Calculated properties

Q: What does rev-vdW-DF2 give for the (100) face of Pb₄CdS₅ (lead cadmium sulfide) [#71] (8.2 Å film) (remark: doubtful: the cells may differ in a second way, such as a distortion that only some of them made, so their differences needn't come from the stated change)?
A: The ionisation energy is 4.78 eV.

Task: estimate the DFT-LDA result for Ir substituting for Pt in B20 PtAl [P213] (1 in 16).
Answer: density of electronic states g(E) within roughly 0.4 eV on either side of the Fermi level 0.289 states/eV per atom

Q: What does DFT (PBEsol) give for an Au_{Ni} center in HNiOCl [#8] (1 in 9) (remark: doubtful)?
A: The total spin magnetic moment of the cell is 17 Bohr magnetons.

Task: estimate the DFT (PBEsol) result for a V_{As}⁰ center (site 2 of 3) in GaAl₆P₄As₃ [#160] (42-atom cell) (remark: doubtful: the moment doesn't fit the electron count, so bands are partly filled on this k-mesh).
Answer: total spin magnetic moment of the cell 0.753 Bohr magnetons and largest atomic spin magnetic moment 0.085 Bohr magnetons

Q: What does DFT-LDA give for the Y-Ag-Al compound YAg₂Al₂ [#129]?
A: The density of electronic states g(E) within roughly 0.2 eV on either side of the Fermi level is 0.533 states/eV per atom.

Task: estimate the DFT (r2SCAN) result for a Mn_{Si} center in hexagonal tungsten disilicide (1 in 18).
Answer: lattice parameter a 4.617 Å, cell parameter along the c axis 6.555 Å, mean dopant–neighbour distance over the 10 closest atoms 2.625 Å and relative variation of the volume per atom 0.809 %

Task: estimate the vdW-DF2 result for a Pd_{Ni}⁰ center in CoPdNiSi₆ (cobalt palladium nickel silicide) [#156] (36-atom cell).
Answer: density of electronic states g(E) within roughly 0.4 eV on either side of the Fermi level 0.208 states/eV per atom

Q: What does hybrid DFT (HSE06) give for SrMgNiGa [R3m] (remark: doubtful: it includes the strain energy of another functional's geometry)?
A: The formation energy per atom is -0.23 eV per atom.

Task: estimate the DFT (r2SCAN) result for the (100) face of Sr-Ag-Zn compound SrAg₂Zn₂ [#129] (8.9 Å film).
Answer: calculated band gap 0.00 eV

Task: estimate the DFT (r2SCAN) result for a Cu_{Bi} center in rhombohedral perovskite BiAlO₃ (1 in 8).
Answer: substitution energy 3.50 eV

Task: estimate the DFT (PBEsol) result for ordered Mg₃Ga₀.₅Al₀.₅ [#123].
Answer: density of electronic states g(E) within roughly 0.4 eV on either side of the Fermi level 0.413 states/eV per atom

Task: estimate the r2SCAN+D3(BJ) result for an Ag_{Mo} center in molybdenum [#229] (1 in 32) (remark: doubtful).
Answer: substitution energy 1.89 eV